At the r²SCAN level, a Ga atom (bonded to 5 O at 1.86 to 2.06 Å) in amorphous InGaZnO$_{4}$ quenched at 3 K/ps (quenched sample no. 7, free of defects) (remark: such values missed their lab check; a learned potential made the glass) shows a ⁷¹Ga quadrupole coupling C_Q (eQV_zz/h) of -10.5 MHz and an EFG asymmetry parameter η of 0.88.